Calculated properties

gas-phase reaction GeMe3(iPr) → GeHMe3 + propene by ωB97M(2)//PBE0-D3(BJ) (remark: not checked against measurements) => ΔH<sub>rxn</sub> at 298 K 106.0 kJ mol⁻¹
gas-phase reaction W(OMe)6 + H2O → W(OH)(OMe)5 + MeOH by PBE0-D3(BJ) (remark: not checked against measurements) => ΔH<sub>rxn</sub> at 298 K 12.7 kJ mol⁻¹, reaction entropy ΔS<sub>r</sub> (298 K, 1 bar) 27 J/(mol K)
gas-phase reaction RuO4 → RuO2 + O2 by r2SCAN-D4//PBE0-D3(BJ) (remark: not checked against measurements; the program warned about an electronic state) => Δ<sub>r</sub>H(298 K) 399.5 kJ mol⁻¹
gas-phase reaction WOF2 → WF2 + O by rev-vdW-DF2//PBE0-D3(BJ) (remark: not checked against measurements; spin-orbit coupling is treated only roughly; a ground state's spin is unsure) => Δ<sub>r</sub>H(298 K) 794.7 kJ mol⁻¹
gas-phase reaction BCl2(NHiPr) → BHCl2 + HN=CMe2 by ωB97M-V//PBE0-D3(BJ) (remark: not checked against measurements) => ΔH<sub>rxn</sub> at 298 K 213.9 kJ mol⁻¹, G(products) − G(reactants) at 298 K and 1 bar 161 kJ mol⁻¹, G(products) − G(reactants) at 500 K and 1 bar 124 kJ mol⁻¹, G(products) − G(reactants) at 700 K and 1 bar 88 kJ mol⁻¹
gas-phase reaction BiH2(hmds) → BiH + SiMe3(NHSiMe3), hmds: bis(trimethylsilyl)amido by r2SCAN-D4//PBE0-D3(BJ) (remark: not checked against measurements; spin-orbit coupling is treated only roughly) => ΔH<sub>rxn</sub> at 298 K -17.2 kJ mol⁻¹
gas-phase reaction GeCl3(NHiPr) → GeHCl3 + HN=CMe2 by r2SCAN-D4//PBE0-D3(BJ) (remark: not checked against measurements) => ΔH<sub>rxn</sub> at 298 K 100.7 kJ mol⁻¹
the gas-phase ligand exchange AlH(CH3)2 + Al(C2H5)3 → Al(C2H5)(CH3)2 + AlH(C2H5)2 by PW6B95-D3(BJ)//ωB97X-D3(BJ) (remark: not checked against measurements) => Δ<sub>r</sub>H(298 K) 0.1 kJ mol⁻¹
gas-phase reaction cyclo[C(CH2CH3)CH2CH2CHCHCH] → cyclo[C(CH2)CH2CH2CHCHCH] + CH3 by CCSD(T)//PBE0-D3(BJ) => Δ<sub>r</sub>H(298 K) 285.7 kJ mol⁻¹
the gas-phase reaction AlH3(N(CH3)3) → AlH3 + N(CH3)3 by r2SCAN-D4//PBE0-D3(BJ) (remark: the same calculation in ωB97M-V missed its lab check) => Δ<sub>r</sub>H(298 K) 139.1 kJ mol⁻¹
gas-phase reaction PH2(tBu) + HF → PH2F + isobutane by ωB97M-V//PBE0-D3(BJ) => ΔH<sub>rxn</sub> at 298 K -28.6 kJ mol⁻¹, G(products) − G(reactants) at 298 K and 1 bar -35 kJ mol⁻¹, G(products) − G(reactants) at 500 K and 1 bar -38 kJ mol⁻¹, G(products) − G(reactants) at 700 K and 1 bar -40 kJ mol⁻¹
gas-phase reaction CH3NCH2 → CH2NCH2 + H by optB88-vdW//PBE0-D3(BJ) (remark: not checked against measurements) => Δ<sub>r</sub>H(298 K) 355.9 kJ mol⁻¹
gas-phase reaction Zr(nBu)(NMe2)3 → ZrH(NMe2)3 + C4H8, C4H8: 1-butene by ωB97M-V//PBE0-D3(BJ) (remark: not checked against measurements) => ΔH<sub>rxn</sub> at 298 K 108.0 kJ mol⁻¹, G(products) − G(reactants) at 298 K and 1 bar 57 kJ mol⁻¹, G(products) − G(reactants) at 500 K and 1 bar 20 kJ mol⁻¹, G(products) − G(reactants) at 700 K and 1 bar -18 kJ mol⁻¹
gas-phase reaction NbCp(CO)4 → NbCp(CO)3 + CO by CCSD(T)//PBE0-D3(BJ) (remark: not checked against measurements; a ground state's spin is unsure) => Δ<sub>r</sub>H(298 K) 188.7 kJ mol⁻¹
gas-phase abstraction Ru(PhEt)(chd) + OH → Ru(cyclo[CH2CHCHCHCHCH])(PhEt) + H2O, PhEt: ethylbenzene, chd: 1,3-cyclohexadiene by PW6B95-D3(BJ)//ωB97X-D3(BJ) (remark: the same calculation in ωB97M-V missed its lab check on transition metals' reaction enthalpies) => Δ<sub>r</sub>H(298 K) -138.8 kJ mol⁻¹
the gas-phase ligand exchange IrCl3 + Al(CH3)3 → Ir(CH3)Cl2 + Al(CH3)2Cl by r2SCAN-D4//ωB97X-D3(BJ) (remark: not checked against measurements; strong spin-orbit coupling is left out) => Δ<sub>r</sub>H(298 K) -161.5 kJ mol⁻¹
the gas-phase protolysis CuCl + (CH3)3CNH2 → Cu((CH3)3CNH) + HCl by CCSD(T)//ωB97X-D3(BJ) (remark: the same calculation in ωB97M-V missed its lab check on transition metals' reaction enthalpies) => Δ<sub>r</sub>H(298 K) 124.8 kJ mol⁻¹
gas-phase reaction B(NEt2)3 + HF → BF(NEt2)2 + HNEt2 by ωB97M-V//PBE0-D3(BJ) (remark: not checked against measurements) => ΔH<sub>rxn</sub> at 298 K -70.8 kJ mol⁻¹, G(products) − G(reactants) at 298 K and 1 bar -88 kJ mol⁻¹, G(products) − G(reactants) at 500 K and 1 bar -103 kJ mol⁻¹, G(products) − G(reactants) at 700 K and 1 bar -117 kJ mol⁻¹
gas-phase reaction Ir(acac)(CO)2 + NH3 → Ir(NH2)(CO)2 + Hacac, acac: acetylacetonato by ωB97M-V//PBE0-D3(BJ) (remark: not checked against measurements) => ΔH<sub>rxn</sub> at 298 K 138.3 kJ mol⁻¹, G(products) − G(reactants) at 298 K and 1 bar 123 kJ mol⁻¹, G(products) − G(reactants) at 500 K and 1 bar 111 kJ mol⁻¹, G(products) − G(reactants) at 700 K and 1 bar 98 kJ mol⁻¹
gas-phase reaction SiMe(NMe2)3 + NH3 → SiMe(NH2)(NMe2)2 + HNMe2 by ωB97M-V//PBE0-D3(BJ) (remark: not checked against measurements) => ΔH<sub>rxn</sub> at 298 K 6.0 kJ mol⁻¹, G(products) − G(reactants) at 298 K and 1 bar -3 kJ mol⁻¹, G(products) − G(reactants) at 500 K and 1 bar -10 kJ mol⁻¹, G(products) − G(reactants) at 700 K and 1 bar -18 kJ mol⁻¹
the gas-phase reaction Ta(CH3)3Cl2 → Ta(CH3)2Cl2 + CH3 by PBE0-D3(BJ) (remark: not checked against measurements) => Δ<sub>r</sub>H(298 K) 244.2 kJ mol⁻¹, reaction entropy ΔS at T = 298 K and p = 1 bar 170 J/(mol K)
addition MoO<sub>2</sub>Br<sub>2</sub>(g) + HCl(g) → MoO(OH)Br<sub>2</sub>Cl(g) by CCSD(T)//ωB97X-D3(BJ) (remark: not checked against measurements) => Δ<sub>r</sub>H(298 K) 24.9 kJ mol⁻¹
gas-phase reaction Ta(OMe)5 + H2O → Ta(OH)(OMe)4 + MeOH by PBE0-D3(BJ) (remark: not checked against measurements) => ΔH<sub>rxn</sub> at 298 K 5.1 kJ mol⁻¹, reaction entropy ΔS<sub>r</sub> (298 K, 1 bar) 8 J/(mol K)
gas-phase reaction CH3C(CH3)C(CH3)CH3 → dmbd + H2, dmbd: 2,3-dimethylbutadiene by rev-vdW-DF2//PBE0-D3(BJ) (remark: not checked against measurements) => Δ<sub>r</sub>H(298 K) 102.1 kJ mol⁻¹
gas-phase formation of RhHCl2 and Al(CH3)2Cl from RhCl3 and AlH(CH3)2 via ligand exchange by PBE0-D3(BJ)//ωB97X-D3(BJ) (remark: not checked against measurements; a ground state's spin is unsure) => Δ<sub>r</sub>H(298 K) -197.9 kJ mol⁻¹
gas-phase reaction Al(N(CH3)2)2Br → AlH(N(CH3)2)Br + CH3NCH2 by PBE0-D3(BJ) (remark: not checked against measurements) => Δ<sub>r</sub>H(298 K) 174.7 kJ mol⁻¹, reaction entropy ΔS at T = 298 K and p = 1 bar 172 J/(mol K)
the gas-phase reaction Zr(MeCp)(NMe2)3 → Zr(MeCp)H(NMe2)2 + MeN=CH2 by PBE0-D3(BJ) (remark: not checked against measurements) => ΔH<sub>rxn</sub> at 298 K 187.9 kJ mol⁻¹, reaction entropy ΔS<sub>r</sub> (298 K, 1 bar) 168 J/(mol K)
the gas-phase reaction RuCpEt(CO)2 + NH3 → RuEt(NH2)(CO)2 + CpH by PBE0-D3(BJ) (remark: not checked against measurements) => ΔH<sub>rxn</sub> at 298 K 196.4 kJ mol⁻¹, reaction entropy ΔS<sub>r</sub> (298 K, 1 bar) 34 J/(mol K)
gas-phase reaction Ta(NEtMe)5 → TaH(NEtMe)4 + MeN=CHMe by PBE0-D3(BJ) (remark: not checked against measurements) => ΔH<sub>rxn</sub> at 298 K 137.4 kJ mol⁻¹, reaction entropy ΔS<sub>r</sub> (298 K, 1 bar) 210 J/(mol K)
gas-phase reaction SnEt4 → SnHEt3 + C2H4 by ωB97M-V//PBE0-D3(BJ) (remark: not checked against measurements) => ΔH<sub>rxn</sub> at 298 K 107.3 kJ mol⁻¹, G(products) − G(reactants) at 298 K and 1 bar 58 kJ mol⁻¹, G(products) − G(reactants) at 500 K and 1 bar 23 kJ mol⁻¹, G(products) − G(reactants) at 700 K and 1 bar -12 kJ mol⁻¹
gas-phase reaction BMe2Et → BHMe2 + C2H4 by ωB97M-V//PBE0-D3(BJ) (remark: not checked against measurements) => ΔH<sub>rxn</sub> at 298 K 138.7 kJ mol⁻¹, G(products) − G(reactants) at 298 K and 1 bar 93 kJ mol⁻¹, G(products) − G(reactants) at 500 K and 1 bar 61 kJ mol⁻¹, G(products) − G(reactants) at 700 K and 1 bar 30 kJ mol⁻¹
gas-phase reaction Zn(C2H5)(dmap) → Zn(dmap) + C2H5, dmap: 1-dimethylamino-2-propoxide by optB88-vdW//PBE0-D3(BJ) (remark: not checked against measurements) => Δ<sub>r</sub>H(298 K) 270.8 kJ mol⁻¹